First-principles data

BaZn₂O₃ (Immm), (011) slab
functional: DFT (r2SCAN)
remark: may be polar
surface energy σ: 2.03 J/m2

Ag₃Au₂Sn (Fddd), (111) slab
functional: DFT (r2SCAN)
surface energy σ: 0.79 J/m2

niobium oxide phosphate (Cc), (010) slab
functional: DFT (r2SCAN)
surface energy σ: 1.29 J/m2

La₂Cu₂Sn (Cmmm), (111) slab
functional: DFT (r2SCAN)
surface energy σ: 0.87 J/m2

Ba₅Te₃I₃ (C2/m), (101) slab
functional: DFT (r2SCAN)
surface energy σ: 0.22 J/m2

Ba2YbNbO6 (Fm-3m), (311) surface
functional: DFT (r2SCAN)
remark: may be polar
surface energy σ: 1.28 J/m2

MgCdSn₂As₄ (I4̄), (101) slab
functional: r2SCAN+rVV10
remark: may be polar
surface energy σ: 0.87 J/m2

L12 Fe₃Pt (Pm3̄m), (111) slab
functional: DFT (r2SCAN)
surface energy σ: 2.09 J/m2

sudburyite (palladium monoantimonide), (202̄1) slab
functional: DFT (PBEsol)
surface energy σ: 0.87 J/m2

Mg₃In₂Se₆ (R3), (112̄0) slab
functional: DFT (r2SCAN)
surface energy σ: 0.44 J/m2

Zr3Cu2O (P4132), (110) surface
functional: r2SCAN+rVV10
surface energy σ: 1.93 J/m2

La₂Zr₂O₅S₂ (I4/mmm), (001) slab
functional: DFT (r2SCAN)
surface energy σ: 0.44 J/m2